reaction 3 AlH3(N(CH3)3)(g) + 1/2 [Cu(Me-amd)]2(g) → CuAl2(s) + AlH2(Me-amd)(g) + 3 N(CH3)3(g) + 7/2 H2(g), Me-amd: N,N'-dimethylacetamidinate by RPBE//rev-vdW-DF2 (remark: this method missed its lab check, putting depositions too far uphill) => ΔG_rxn (200 °C, each gas at 1 bar) -4.78 eV, ΔG_rxn (300 °C, each gas at 1 bar) -5.29 eV, ΔG_rxn (400 °C, each gas at 1 bar) -5.81 eV
reaction RuCp2(g) + CH3CH(CH3)OH(g) → Ru(s) + 2 CpH(g) + CH3C(CH2)OH(g) by rev-vdW-DF2 (remark: this method missed its lab check, putting depositions too far uphill) => ΔG_rxn (300 °C, each gas at 1 bar) 0.02 eV, ΔG_rxn (400 °C, each gas at 1 bar) -0.17 eV
the reaction 1/2 [RhCl(CO)2]2(g) + 1/2 chd(g) → Rh(s) + 1/2 C6H6(g) + 2 CO(g) + HCl(g), chd: 1,3-cyclohexadiene by r2SCAN+rVV10//rev-vdW-DF2 (remark: this method missed its lab check, putting depositions too far uphill) => ΔG_rxn (200 °C, each gas at 1 bar) -0.08 eV, ΔG_rxn (300 °C, each gas at 1 bar) -0.42 eV